DFT results

* Cu3Au-type VIr3, Li replacing vanadium, substituted fraction x = 1/8: PET-OMat-S (machine-learned potential) substitution energy 1.35 eV
* L1₂-ordered Pt3Ag, Re replacing Pt, substituted fraction x = 1/24: DFT-PBEsol (remark: doubtful) substitution energy 0.51 eV
* YAlCO in #186, As replacing C, substituted fraction x = 1/8: DFT-r2SCAN substitution energy 0.39 eV
* CaV2O5 in #11, Ba replacing Ca, substituted fraction x = 1/4: DFT-r2SCAN substitution energy 0.48 eV
* InGa6As7 in #44, Be replacing Ga (site 2 of 3), substituted fraction x = 1/12: DFT-HSE06 (remark: doubtful: it includes the strain energy of another functional's geometry) substitution energy 1.09 eV
* Zr2Co12P7 in P-6, Nb substituting for Zr (18-fold site), 1 in 4: DFT-r2SCAN substitution energy 1.42 eV
* Pt5Ni7 in C2/m, Pd substituting for Ni (site 2 of 3), 1 in 21: SevenNet-0 (machine-learned potential) substitution energy -0.04 eV
* SnGeSi10 in #156, In replacing Sn, substituted fraction x = 1/4: MACE-MPA-0 (machine-learned potential) substitution energy 0.37 eV
* CaSnO3 in #148, Pd replacing Ca, substituted fraction x = 1/6: MACE-MPA-0+D3(BJ) (machine-learned potential) substitution energy 7.24 eV
* Bi2Si3O9 in #176, Ru replacing Bi, substituted fraction x = 1/4: DFT-HSE06 (remark: doubtful: it includes the strain energy of another functional's geometry) substitution energy 3.12 eV
* Ga6As5Sb in Pm, Al substituting for Ga (site 2 of 6), 1 in 24: PBEsol+D3(BJ) (remark: doubtful: it includes the strain energy of another functional's geometry) substitution energy -0.17 eV
* ordered Mg0.25Cd0.5Hg0.25Se in #121, Ag replacing Mg, substituted fraction x = 1/4: DFT-HSE06 (remark: doubtful: it includes the strain energy of another functional's geometry) substitution energy 3.46 eV
* SrSc2O4 in #227, Hg replacing Sc, substituted fraction x = 1/8: DFT-PBEsol substitution energy 9.25 eV
* Co21B6Sn2 in Fm-3m, Cu substituting for Co (12-fold site), 1 in 21: BEEF-vdW (remark: doubtful: it includes the strain energy of another functional's geometry) substitution energy 0.05 eV
* AuCuGa2O4 in P-6m2, Pt substituting for Cu, 1 in 4: DFT-r2SCAN substitution energy 1.08 eV
* ZrP in R3m, As substituting for P (site 2 of 2), 1 in 14: DFT-HSE06 substitution energy 0.73 eV
* ordered CaGa0.5Al0.5 in #63, Zn replacing Al, substituted fraction x = 1/8: PET-OMat-S (machine-learned potential) substitution energy 0.08 eV
* Zr3S4Se2 in #164, Te replacing Se, substituted fraction x = 1/14: r²SCAN+D3(BJ) substitution energy 0.88 eV
* La3Ag2Al7 in R-3m, Cu substituting for Ag, 1 in 8: SevenNet-l3i5 (machine-learned potential) substitution energy 0.03 eV
* TaMo15 in #221, Nb replacing Mo (site 2 of 4), substituted fraction x = 1/30: DFT-r2SCAN substitution energy -0.41 eV
* NbMo3S7Se in Pm, Cr substituting for Mo (next to 6 S), 1 in 6: r²SCAN+D3(BJ) substitution energy 0.89 eV
* CV2 in #164, In replacing vanadium, substituted fraction x = 1/18: DFT-PBEsol substitution energy 3.32 eV
* TiAu8 in #139, Pd replacing Au (next to 11 Au and 1 Ti), substituted fraction x = 1/24: DFT-HSE06 substitution energy -0.57 eV
* Y4AgIn in #123, Pt replacing Ag, substituted fraction x = 1/4: DFT-r2SCAN substitution energy -1.96 eV